Simulation summary

Crystal & Symmetry & Case & observed & Functional & Result \\
\hline
sodium iron oxide Na2FeO3 & C2/m, no. 12 & - & - & r2SCAN+U & volume 10.8 A^3/atom \\
zinc beryllium molybdenum nitride Zn2BeMoN4 & I-4, no. 82 & - & - & r2SCAN+rVV10 & ρ 5.62 g cm⁻³; energy above the convex hull of competing phases 25 meV atom⁻¹; cohesive energy of the solid 4.62 eV/atom \\
magnesium thorium bromide Mg2ThBr6 & P3m1, no. 156 & - & - & HSE06 & calculated min. direct gap 1.44 eV \\
LiAgTe2F10 & P-1 & - & - & HSE06+D3 & net spin moment 0.00 μB per atom \\
rubidium neodymium beryllium oxide RbNdBeO3 & P63/mmc, no. 194 & - & - & r2SCAN & ρ 5.04 g cm⁻³; energy above the convex hull of competing phases 76 meV atom⁻¹ \\
KBiTi2O6 & Amm2 & no spin & K0.5Bi0.5TiO3 (alloy, P4mm): optical gap = 3.01 eV (ceramic, direct, UV-visible) & r2SCAN & calculated VBM–CBM gap 2.93 eV \\
hexagonal rubidium hexafluoromanganate(IV) & - & - & - & a test of r2SCAN+U's magnetic order (no splitting calculated) & average altermagnetic splitting ⟨ΔE⟩ from HSE06 0.000 eV \\
ordered Na0.5Li0.5F & I41/amd, no. 141 & - & - & r2SCAN & ρ 2.77 g cm⁻³; energy above the convex hull of competing phases 47 meV atom⁻¹; cohesive energy of the solid 4.12 eV/atom \\